compound  space group  system  theory  remark  result
In2Ga4AlP7  #160  1.5 GPa  DFT-r2SCAN  -  average volume per atom 21.4 Å³ per atom
Cd2Zn3S2Se3  #44  -  DFT-r2SCAN  -  bulk elastic modulus 64 GPa
TlInCl6  #5  -3.6% equibiaxial strain in (001), other strain components zero  rev-vdW-DF2  doubtful  directionally averaged hole effective mass (harmonic mean) 2.151 m₀
V3Si5Ge  C2  -  DFT-r2SCAN  -  elastic Debye temperature θD 758.3 K
BaSr4Mg4  #139  -  SevenNet-l3i5 (machine-learned potential)  doubtful: it relaxed to a cell whose proportions differ from the given one's by over 8%  average volume per atom 39.5 Å³ per atom
ZrPt2Se6  #12  +2.4% equibiaxial strain in (001), other strain components zero  HSE06+D3  -  electron effective mass 0.63 m₀
Sr8Sn3GeP8  #1  -  DFT-r2SCAN  -  calculated energy gap 0.79 eV
ZrSn3S7Te  P3m1  -0.8% uniaxial strain along [1-100]  DFT-HSE06  -  calculated energy gap 0.00 eV
C2ZnN2  I-42d  -  sX-LDA  -  calculated minimum direct band gap 7.174 eV
Pb2Cd3SnSe6  #156  -  PET-OMAD-S (machine-learned potential)  -  G_VRH 23.42 GPa; E_Hill 61.79 GPa; elastic modulus C11 84.71 GPa; elastic modulus C12 37.93 GPa; elastic modulus C13 46.06 GPa; elastic modulus C33 83.75 GPa
Ca2CrVO6  #12  -  MACE-MPA-0+D3(BJ) (machine-learned potential)  -  average volume per atom 11.0 Å³ per atom
Re3S2Se2Te2  #156  -  r2SCAN+D3(BJ)  -  average volume per atom 21.7 Å³ per atom
Mn2Pd3Au3  #47  -  DFT (LDA)  -  near-Fermi-level density of states (DOS, window half-width ≈ 0.2 eV) 0.208 states/eV per atom; near-EF spin polarization 60.57 %; max. atomic spin moment ms 3.872 μ_B
Zn5HgS6  P1  -  DFT-r2SCAN  -  formation energy per atom -0.67 eV/atom
NaMoIn2F6  #225  -  MS1  -  average volume per atom 16.3 Å³ per atom
Mn14CrCo  #123  8 GPa  DFT-r2SCAN  -  a-axis lattice constant 4.883 Å; c 6.859 Å; mass density 8.935 g/cm³; average nearest-neighbor distance ⟨dNN⟩ 2.425 Å; minimum distance from Cr to its nearest neighbors 2.442 Å; d_max from Cr to its first coordination shell 2.450 Å
Pt6GeSi2  #69  ε_biax = -0.8% in the (001) plane  DFT-r2SCAN  -  a-axis lattice constant 5.553 Å; b-axis length 6.007 Å; c 16.93 Å; mass density 15.29 g/cm³; average nearest-neighbor distance ⟨dNN⟩ 2.474 Å; minimum distance from Si to its nearest neighbors 2.468 Å
RbZnAuTe2  #67  ε_biax = -1.2% in the (010) plane  DFT-HSE06  -  a-axis lattice constant 6.517 Å; b-axis length 14.71 Å; c 7.080 Å; mass density 5.901 g/cm³; average nearest-neighbor distance ⟨dNN⟩ 2.874 Å; minimum distance from Au to its nearest neighbors 2.590 Å
Sc5Pt4Sn  #123  uniaxially strained by +0.8% along [100]  DFT-r2SCAN  doubtful: the k-mesh, or the interpolation on it, may be too coarse  average volume per atom 18.9 Å³ per atom
Fe3PtSb12  R-3  -  DFT-PBE  -  average volume per atom 24.6 Å³ per atom
Co4LiGaGe2  #123  -  vdW-DF3-opt2  -  average volume per atom 11.2 Å³ per atom
TaRhCoPt  #47  uniaxially strained by +0.5% along [001]  DFT-r2SCAN  -  near-Fermi-level density of states (DOS, window half-width ≈ 0.2 eV) 0.298 states/eV per atom; Fermi-surface average of vF 3.811 10⁵ m/s; near-EF spin polarization -65.78 %; max. atomic spin moment ms 1.227 μ_B; strain energy per atom 0.322 meV/atom; σ (uniaxial, tension positive) 1.453 GPa
Mo2Cr3C2  #12  -  DFT-HSE06  without LO-TO splitting  maximum zone-center phonon frequency (no LO-TO splitting) 617 cm⁻¹
YO3  #63  -  SCAN  -  near-Fermi-level density of states (DOS, window half-width ≈ 0.2 eV) 0.154 states/eV per atom